With r²SCAN+rVV10, we obtain for a single Ni adatom on 2% biaxially tensile-strained freestanding monolayer 2H-WS2 (remark: such values missed their lab check) a transition level ε(+/0) measured from the VBM of -0.16 eV, a donor ionization energy (+/0) of 1.63 eV and a charge-state transition energy E(+1/0) on the absolute vacuum scale of -5.97 eV.
With DFT (r2SCAN), we obtain for GaSb (space group F-43m) doped with 5.5×10²⁰ cm⁻³ Se occupying 3.12% of the Sb sublattice (neutral dopants in a periodic supercell, lattice constants fixed at the undoped r2SCAN+rVV10 values, without SOC) (remark: not checked against measurements) an electron Fermi energy (E_F − E_c) from the unperturbed host band structure at the same carrier concentration of 0.544 eV and a DOS at the Fermi level in the rigid-band approximation (undoped host, same electron density) of 3e+21 per eV per cm³.
With rev-vdW-DF2, we obtain for an ordered monolayer of the carboxylic acid C7H6O2 (R-COOH → RCOO* + ½ H2, R = phenyl) on Re(0001) (clean surface) (coverage 5.08 molecules nm⁻², 2 per surface cell) (remark: this kind of calculation missed its lab check; such changes were mostly too negative) a ΔΦ of -1.94 eV.
With r²SCAN+rVV10, we obtain for the reaction O-H* + SnCl4 → O-SnCl3* + HCl (first ligand exchange) on hydroxylated bixbyite In2O3(111), with 3.4 bridging OH per nm² (1.78 nm² cell) (remark: this method missed its lab check on barriers; a lower path may exist) an activation energy from the adsorbed state of 1.39 eV, an E_TS relative to separated reactants of -0.57 eV, a backward barrier from the adsorbed products of 0.32 eV and an overall reaction barrier, maximum energy rise from any state to a subsequent state, including product desorption of 1.51 eV.
With ωB97M-V/SMD//B3LYP-D4, we obtain for the aqueous cleavage of the Si-O bond of Si(NH2)(OH)2-OSiH3 (a cluster model of silicon oxynitride) by two HF (3 further explicit waters, etchant at 1 mol/L, its parts already together, associative path) (remark: this method missed its lab check) a ΔE_elec of the reactant complex vs. separated reactants of -76.7 kJ/mol, an electronic energy of the first transition state (Si–F bond formation with 2 hydrogen transfers) with respect to the isolated reactants of -62.2 kJ/mol, a ΔE_elec of the first intermediate (adduct) vs. separated reactants of -125.1 kJ/mol, an electronic energy of the second transition state relative to the separated reactants (Si-F forms and 3 H transfers) of -75.0 kJ/mol, a ΔE_elec of INT2 (adduct) vs. separated reactants of -136.6 kJ/mol and a ΔE(TS3) vs. separated reactants (3 H transfers) of -101.3 kJ/mol.
With HISS, we obtain for a near-interface carbon interstitial in SiO2/Si(001) model 2 (bonded to 3 Si (charge +1) or 3 Si (charge -2), 1.3 Å into Si from interface 1) (remark: one site in one model; shallow levels aren't counted; includes a wider rearrangement of the stack; the defect moves or rebonds away from this site) a thermodynamically stable charge state with the Fermi level at the Si valence band maximum of 1 e and a charge state of lowest formation energy at the Si conduction band minimum of 0.00 e.
With ωB97M-V//ωB97X-D3(BJ), we obtain for the gas-phase dissociation As(NHMe)3⁺ → As(NHMe)2⁺ + NHMe (remark: not checked against measurements) a D(0 K) of 0.98 eV.
With DFT (r2SCAN), we obtain for Fe on La's site in hexagonal La2O3 [P-3m1] (net spin 7 μB at charge +2 and 6 μB at charge +1) (remark: the spin is unsure; the host itself traps this carrier about as well; this method missed its lab check) a transition level ε(2+/+) measured from the VBM of 0.05 eV and a transition level ε(2+/+) measured down from the CBM of 4.17 eV.
With r²SCAN+rVV10, we obtain for the ligand transfer F* + CH3COCl → Cl* + CH3COF, which hands Cl to a top Al atom (originally bonded to 3 O and 3 F) on fluorinated α-Al2O3(0001), with 15.3 F per nm² (1.37 nm² cell) (remark: the saddle covers only part of the step) a TS Bader partial charge on the reacting F atom of -0.91 e, a TS Bader partial charge on the reacting C atom of 1.26 e and a TS Bader partial charge on the reacting Cl atom of -0.65 e.
Calculations on the reaction Ta((CH3)3CN)(N(CH3)2)* → Ta(N(CH3)2)* + (CH3)3CN* on Al-terminated Al3Ta(110) precovered with 17.2 Al per nm² (in-plane cell area 1.4 nm²) with r²SCAN+rVV10//rev-vdW-DF2 (remark: this method puts whole depositions too far uphill; the surface itself rearranges; an adsorbed state may be short-lived) yield a ΔE of reaction with adsorbates at infinite separation of -0.10 eV.
Calculations on the band of the Si-O stretch of OH bonded to Si (the lower in wavenumber of 2 such; one mode per cell) at the reacting site after the step O-H* + O-MoOCl3* → (O)2MoOCl2* + HCl (earlier: MoOCl4 binds at O-H and loses Cl as HCl) on amorphous SiO2 surface with 4.1 OH groups per nm² (in-plane cell area of 1.5 nm²) with DFT-PBEsol (remark: not checked against measurements; one small patch, and a learned potential made the glass; another conformer than in r2SCAN+rVV10; the product may have lower forms; rough, from few k-points) yield an integrated IR absorption intensity per cell, summed over both in-plane polarisations of 840 km/mol.
With rev-vdW-DF2, we obtain for the reaction SiH4* + Cl* → SiH3* + HCl* on Ru/Si-terminated CsCl-type RuSi(110) precovered with 7.2 Cl per nm² (0.97 nm² cell) (remark: not checked against measurements; the surface itself rearranges; the layer rearranges into a higher form than its reference, and a lower one may exist; an adsorbed state may be short-lived) a ΔE of reaction with adsorbates at infinite separation of 0.17 eV.
Calculations on the band of the C-C stretch of CH3 bonded to C (mixed with the rock of CH3 bonded to C; symmetric N-C stretch of CH bonded to two C and N; the 2nd highest in wavenumber of 4 such; one mode per cell) at the reacting site after the step SiH3(NiPr2) → SiH3* + NiPr2* on bare (0001)-oriented Ru (in-plane cell area of 1.0 nm²) with DFT-PBEsol (remark: not checked against measurements; the product may have lower forms) yield an infrared intensity I_⊥ (per cell, field perpendicular to the surface plane) of 1.1 km/mol.
With DFT (r2SCAN), we obtain for interstitial oxygen near the Al2O3/Ge(001) heterointerface (0.5 Å into the Ge from interface 2, the lower (001) face of Ge against Al2O3, bonded to 3 Ge at charge 0, bonded to 1 Al + 2 Ge at charge -2) (remark: one site in one model; one charge is only metastable; includes a wider rearrangement of the stack; the defect moves or rebonds away from this site; not converged with the cell's size; its depth differs with its charge; the same calculation in HSE06 missed its lab check) an ε(0/-2) − E_VBM, Ge of 0.50 eV and an ε(-1/-2) − E_VBM, Ge of 0.45 eV.
With BEEF-vdW on rescaled rev-vdW-DF2 geometries, we obtain for atomic P on the Sc-terminated ScSi(010) surface (axes c < a < b, 1.7 P atoms/nm², most stable site) (remark: the same calculation in rev-vdW-DF2 missed its lab check on pure metals) a phosphorus adsorption energy ΔE_ads referenced to PH3(g) − 3/2 H2(g) (negative values are exothermic) of -1.87 eV.
Calculations on two-step rhodium thermal ALD on a Rh(100) substrate with a Rh(hfacac)(CO)2–Al(CH3)3 pulse sequence (doses: 10 Pa for 2 s then 100 Pa for 10 s, with 5 s purges, hfac: hexafluoroacetylacetonate) with a mean-field microkinetic model on r²SCAN+rVV10//rev-vdW-DF2 (worse than guessing on published processes) (remark: this model missed its lab check; the model has no sink for the precursor's carbon, so any that stays limits growth; saturation is unsure, as dense layers rebuild the surface; no growth of Rh, with solid AlF3 favoured; that may be false, as this functional puts deposition too far uphill) yield a net Rh deposition per ALD cycle at 200 °C of 0.00 atoms/nm² and a net Rh deposition per ALD cycle at 300 °C of 0.00 atoms/nm².